DFT results

[r²SCAN+rVV10//rev-vdW-DF2] SiH₃Cl adsorbed on the Ir(111) surface (remark: the same calculation in rev-vdW-DF2 missed its lab check on binding energies; some starts fell apart, so it may be short-lived): free energy of adsorption with harmonic vibrational contributions at 200 °C and 10 Pa = 0.52 eV, free energy of adsorption with harmonic vibrational contributions at 300 °C and 10 Pa = 0.73 eV, free energy of adsorption with harmonic vibrational contributions at 400 °C and 10 Pa = 0.95 eV
[r²SCAN+rVV10//rev-vdW-DF2] Zn(N(CH3)2)(C2H5) adsorbed on Mo(110) (remark: the same calculation in rev-vdW-DF2 missed its lab check on binding energies): free energy of adsorption with harmonic vibrational contributions at 200 °C and 10 Pa = -1.65 eV, free energy of adsorption with harmonic vibrational contributions at 300 °C and 10 Pa = -1.38 eV, free energy of adsorption with harmonic vibrational contributions at 400 °C and 10 Pa = -1.11 eV
[optB88-vdW//rev-vdW-DF2] CH₂CCH₂ adsorbate on the aluminum-terminated (001) face of θ-CuAl₂ (remark: the same calculation in rev-vdW-DF2 missed its lab check on binding energies): free energy of adsorption with harmonic vibrational contributions at 200 °C and 10 Pa = -0.84 eV, free energy of adsorption with harmonic vibrational contributions at 300 °C and 10 Pa = -0.57 eV, free energy of adsorption with harmonic vibrational contributions at 400 °C and 10 Pa = -0.30 eV
[r²SCAN+rVV10//rev-vdW-DF2] EtCpH adsorbed on Ni/Si-terminated NiSi(111), EtCpH: 1-ethylcyclopentadiene (remark: the same calculation in rev-vdW-DF2 missed its lab check on binding energies): free energy of adsorption with harmonic vibrational contributions at 200 °C and 10 Pa = -0.83 eV, free energy of adsorption with harmonic vibrational contributions at 300 °C and 10 Pa = -0.52 eV, free energy of adsorption with harmonic vibrational contributions at 400 °C and 10 Pa = -0.21 eV
[r²SCAN+rVV10//rev-vdW-DF2] Al(C2H5)2(CH3) adsorbed on Al-terminated Al3Ta(110) (remark: the same calculation in rev-vdW-DF2 missed its lab check on binding energies): free energy of adsorption with harmonic vibrational contributions at 200 °C and 10 Pa = 0.00 eV, free energy of adsorption with harmonic vibrational contributions at 300 °C and 10 Pa = 0.32 eV, free energy of adsorption with harmonic vibrational contributions at 400 °C and 10 Pa = 0.63 eV
[r²SCAN+rVV10//rev-vdW-DF2] CH₂NH* on Al/Rh-terminated RhAl(110) (remark: the same calculation in rev-vdW-DF2 missed its lab check on binding energies): free energy of adsorption with harmonic vibrational contributions at 200 °C and 10 Pa = -0.19 eV, free energy of adsorption with harmonic vibrational contributions at 300 °C and 10 Pa = 0.08 eV, free energy of adsorption with harmonic vibrational contributions at 400 °C and 10 Pa = 0.35 eV
[rev-vdW-DF2] SiCl₃OC(CH₃)(CHC(CH₃)(O))(ads) on IrSi(011) with Si surface termination (axis convention b < a < c) (remark: this method missed its lab check on binding energies; a lower, chelated state may have been missed): free energy of adsorption with harmonic vibrational contributions at 200 °C and 10 Pa = -0.66 eV, free energy of adsorption with harmonic vibrational contributions at 300 °C and 10 Pa = -0.35 eV, free energy of adsorption with harmonic vibrational contributions at 400 °C and 10 Pa = -0.05 eV
[r²SCAN+rVV10//rev-vdW-DF2] Zn(ads) on Ni(111) (remark: the same calculation in rev-vdW-DF2 missed its lab check on binding energies): free energy of adsorption with harmonic vibrational contributions at 200 °C and 10 Pa = -0.87 eV, free energy of adsorption with harmonic vibrational contributions at 300 °C and 10 Pa = -0.67 eV, free energy of adsorption with harmonic vibrational contributions at 400 °C and 10 Pa = -0.47 eV
[rev-vdW-DF2] WO₂Cl₂ adsorbed on the W(110) surface (remark: this method missed its lab check on binding energies; a pose with a barely broken bond is lower; some starts fell apart, so it may be short-lived): free energy of adsorption with harmonic vibrational contributions at 200 °C and 10 Pa = -2.69 eV, free energy of adsorption with harmonic vibrational contributions at 300 °C and 10 Pa = -2.41 eV, free energy of adsorption with harmonic vibrational contributions at 400 °C and 10 Pa = -2.13 eV
[rev-vdW-DF2] F_ad on the N/Ti-terminated (100) facet of TiN (remark: this method missed its lab check on binding energies): free energy of adsorption with harmonic vibrational contributions at 200 °C and 10 Pa = -4.50 eV, free energy of adsorption with harmonic vibrational contributions at 300 °C and 10 Pa = -4.30 eV, free energy of adsorption with harmonic vibrational contributions at 400 °C and 10 Pa = -4.09 eV
[rev-vdW-DF2] AlH2Cp adsorbed on Al-terminated γ-TiAl(110) (remark: this method missed its lab check on binding energies; a bond is so stretched that an adsorbate may be little more than its pieces; some starts fell apart, so it may be short-lived): free energy of adsorption with harmonic vibrational contributions at 200 °C and 10 Pa = -0.89 eV, free energy of adsorption with harmonic vibrational contributions at 300 °C and 10 Pa = -0.62 eV, free energy of adsorption with harmonic vibrational contributions at 400 °C and 10 Pa = -0.34 eV
[rev-vdW-DF2] C₂H₄ surface species on a Mo₃Si(110) slab with silicon termination (remark: this method missed its lab check on binding energies): free energy of adsorption with harmonic vibrational contributions at 200 °C and 10 Pa = 0.41 eV, free energy of adsorption with harmonic vibrational contributions at 300 °C and 10 Pa = 0.66 eV, free energy of adsorption with harmonic vibrational contributions at 400 °C and 10 Pa = 0.90 eV
[r²SCAN+rVV10//rev-vdW-DF2] NH₃–MoSi₂(110) adsorption system (tetragonal substrate, molybdenum/silicon surface termination) (remark: the same calculation in rev-vdW-DF2 missed its lab check on binding energies): free energy of adsorption with harmonic vibrational contributions at 200 °C and 10 Pa = -0.12 eV, free energy of adsorption with harmonic vibrational contributions at 300 °C and 10 Pa = 0.10 eV, free energy of adsorption with harmonic vibrational contributions at 400 °C and 10 Pa = 0.31 eV
[RPBE//rev-vdW-DF2] Cl_ad on the Al/Sc-terminated (111) facet of Al₃Sc (remark: the same calculation in rev-vdW-DF2 missed its lab check on binding energies): free energy of adsorption with harmonic vibrational contributions at 200 °C and 10 Pa = -2.55 eV, free energy of adsorption with harmonic vibrational contributions at 300 °C and 10 Pa = -2.35 eV, free energy of adsorption with harmonic vibrational contributions at 400 °C and 10 Pa = -2.15 eV
[RPBE//rev-vdW-DF2] CH₃CCH adsorbed on the Ru(101̄5) surface (remark: the same calculation in rev-vdW-DF2 missed its lab check on binding energies): free energy of adsorption with harmonic vibrational contributions at 200 °C and 10 Pa = -0.97 eV, free energy of adsorption with harmonic vibrational contributions at 300 °C and 10 Pa = -0.71 eV, free energy of adsorption with harmonic vibrational contributions at 400 °C and 10 Pa = -0.45 eV
[r²SCAN+rVV10//rev-vdW-DF2] Mo(N(CH3)2)4 adsorbed on Mo/N-terminated β-Mo2N(001) (remark: the same calculation in rev-vdW-DF2 missed its lab check on binding energies; may include the slab's own magnetism): free energy of adsorption with harmonic vibrational contributions at 200 °C and 10 Pa = -3.03 eV, free energy of adsorption with harmonic vibrational contributions at 300 °C and 10 Pa = -2.65 eV, free energy of adsorption with harmonic vibrational contributions at 400 °C and 10 Pa = -2.27 eV